First-principles data

CaFe₂S₄ (#87) | HSE03 | lowest zone-center optical phonon frequency (negative if imaginary): -71.48 1/cm
MgLa2Y (P4mm) | DFT (PBEsol) | lowest zone-center optical phonon frequency (negative if imaginary): 66.37 1/cm
ZrRu2TaN4 (P2/m) | DFT (PBEsol) | lowest zone-center optical phonon frequency (negative if imaginary): -112.9 1/cm
Al₂CO (aluminum monoxycarbide) (#166), +2.25% equibiaxial strain in (10-10) | DFT (PBEsol) | lowest zone-center optical phonon frequency (negative if imaginary): 139.2 1/cm | lattice thermal conductivity at 300 K, averaged over x, y and z: 9.388 W m-1 K-1 | κ_ph(300 K) perpendicular to the c axis: 10.11 W m-1 K-1 | κ_L,c(300 K): 7.945 W m-1 K-1 | mean κ_lat of the monoisotopic crystal at T = 300 K: 9.396 W m-1 K-1
Cu2CrS4 (P-42m), +1% biaxial strain in the (001) plane | rVV10 | lowest zone-center optical phonon frequency (negative if imaginary): 89.60 1/cm
Lu₄C₃ (#220), lattice fixed to that of Sc₄C₃ | DFT (r2SCAN) | lowest zone-center optical phonon frequency (negative if imaginary): 88.79 1/cm
B8 barium oxide, +1% equibiaxial strain in (10-10) | vdW-DF2 | lowest zone-center optical phonon frequency (negative if imaginary): 70.79 1/cm
HfPtAg₂ (#139) | MACE-MPA-0 (machine-learned potential) | lowest zone-center optical phonon frequency (negative if imaginary): 96.94 1/cm
ordered LiNbSe₁.₅S₀.₅ (#156), uniaxial strain ε = +1.5% along [11-20] | PET-OMAD-S+D3(BJ) (machine-learned potential) | lowest zone-center optical phonon frequency (negative if imaginary): 55.43 1/cm
MgBeGe₂As₄ (#82) | BEEF-vdW | lowest zone-center optical phonon frequency (negative if imaginary): 82.08 1/cm
ordered Si₀.₇₅Ge₀.₂₅O₂ (#47) | DFT (r2SCAN) | lowest zone-center optical phonon frequency (negative if imaginary): 203.3 1/cm | mean high-frequency relative permittivity: 3.420 | directionally averaged long-wavelength refractive index: 1.849
CaPtN (#131), +3% equibiaxial strain in (110) | DFT (r2SCAN) | lowest zone-center optical phonon frequency (negative if imaginary): 52.08 1/cm
ordered TaW₀.₅Mo₀.₅C₂ (#38) | DFT (PBEsol) | lowest zone-center optical phonon frequency (negative if imaginary): 131.8 1/cm | λ_ep: 0.768 | electronic mean free path at T = 300 K: 2.842 nm
ordered Ba₀.₅Ca₀.₅RhGe (#99) | DFT (PBEsol) | lowest zone-center optical phonon frequency (negative if imaginary): 86.82 1/cm | phonon-limited basal-plane resistivity at 300 K: 66.25 micro-ohm cm | phonon resistivity ρ_ph parallel to c at T = 300 K: 45.55 micro-ohm cm | λ_ep: 0.512 | electronic mean free path at T = 300 K: 4.168 nm
MnCo₂Ge (#225), -1.5% equibiaxial strain in (001) | PET-OMat-S (machine-learned potential) | lowest zone-center optical phonon frequency (negative if imaginary): 212.6 1/cm
pyrochlore scandium disilicate (#227) | DFT (r2SCAN) (remark: doubtful: two programs disagree under PBEsol) | lowest zone-center optical phonon frequency (negative if imaginary): -26.07 1/cm